Formula & Symmetry & Case & Functional & Remark & Result \\
\hline
monoclinic PtZrS$_2$Se$_2$ & C2/m, monoclinic & - & rVV10 & doubtful: the gap is so narrow that the bands may be crossed or inverted & computed energy band gap 0.03 eV \\
cubic InMgSrBa & F$\bar{4}$3m, cubic & - & optB86b-vdW & - & density of electronic states g(E) within roughly 0.2 eV on either side of the Fermi level 0.889 states/eV per atom; mean Fermi velocity ⟨v$_F$⟩ 3.655 10⁵ m/s \\
monoclinic Al$_4$SiO$_8$ & C2/m, monoclinic & - & N12 & - & CBM effective mass 0.44 m0 \\
monoclinic AlGa$_3$N$_3$As & Pm, monoclinic & +1.2% biaxial strain in the (001) plane & vdW-DF-cx & - & density of electronic states g(E) within roughly 0.2 eV on either side of the Fermi level 0.047 states/eV per atom \\
half-Heusler MgPtSb & F-43m & -0.5% biaxial strain in the (110) plane & PET-OMat-S (machine-learned potential) & without LO-TO splitting & highest-frequency Γ mode without LO–TO splitting 230 cm-1 \\
CaLa2Ir & R-3m & - & optB88-vdW & doubtful: it includes the strain energy of another functional's geometry & formation energy per atom -0.46 eV/atom \\
rhombohedral ZrSc$_2$CaO$_6$ & R3, rhombohedral & - & SG4 & - & hole conductivity effective mass (directional harmonic mean) 2.288 m0 \\
FeCo2Pd & P4mm & - & r2SCAN & doubtful: it relaxed to a cell whose proportions differ from the given one's by over 8% & formation energy per atom -0.04 eV/atom \\